Calculated properties

- monoclinic Sn₃V₂S₁₀ in C2/m, sheet, layer count 2: r2SCAN+D3(BJ) net spin moment 0.13 μB/atom
- rhombohedral Zn₂AgSc₄Mg in R-3m: DFT (r2SCAN) lattice parameter along the a axis 4.823 Å, c-axis lattice parameter 23.67 Å, crystal density 4.625 g/cm³, mean nearest-neighbour (NN) spacing 2.894 Å, minimum interatomic distance 2.850 Å
- monoclinic Al₂Cu₄Zr₃ in C2/m: MACE-MPA-0 (machine-learned potential) VRH shear modulus G 46.75 GPa, Young's modulus (Voigt–Reuss–Hill average) 122.2 GPa, ν_H 0.307, longitudinal sound speed in the polycrystalline material 5.056 km/s, v_t (polycrystal) 2.670 km/s, θ_D^el 350.0 K
- HfZr3Sb2P2 in P3m1, (11-20) surface, 9.5 Å film: HSEsol average DOS within approximately ±0.2 eV of the Fermi level 0.339 states/eV per atom
- trigonal TaSi₄C₅ in P3m1, tantalum-site bismuth, 1/4 substitution: PET-OMat-S (machine-learned potential) ΔE_sub 4.33 eV
- BaCu2InSe3S in Cm: DFT (PBEsol) average DOS within approximately ±0.4 eV of the Fermi level 0.314 states/eV per atom, excess enthalpy over a mechanical mixture of I-42m BaCu₂InS₄ and I-42m BaCu₂InSe₄ 3.662 meV atom⁻¹
- hexagonal Ru₃Ta(0001) surface in P6₃/mmc, d_slab = 6.5 Å: PET-MAD-S 1.6 (machine-learned potential) surface formation energy 2.64 J/m²
- monoclinic Ga₂Zn₄Ba₃ in C2/m: LDA+SOC average DOS within approximately ±0.4 eV of the Fermi level 0.879 states/eV per atom
- tetragonal MgCs₂Br₄(100) surface in I4/mmm, d_slab = 10.7 Å: r2SCAN+SOC (remark: doubtful: it includes the strain energy of another functional's geometry) surface formation energy 0.17 J/m²
- GaS in R-3m, Mo substituting for S, 1 in 14: PBE0 cell spin magnetic moment 2 Bohr magnetons, highest spin moment of any atom 1.826 Bohr magnetons
- monoclinic SnSe₅ in C2/m, sheet, layer count 4: DFT (LDA) electron affinity 5.59 eV
- TiIrAu, (100) film, about 13 Å thick (on the ordered crystal's own axes), with Ag for the outermost Au: DFT (PBEsol) E_vac − E_F 4.68 eV